{"formula": "tetragonal BaPbSn2O6 (100)", "sg": "I-42m", "case": "d_slab = 5.8 Å", "xc": "GGA-PBEsol", "electron affinity [eV]": 3.05}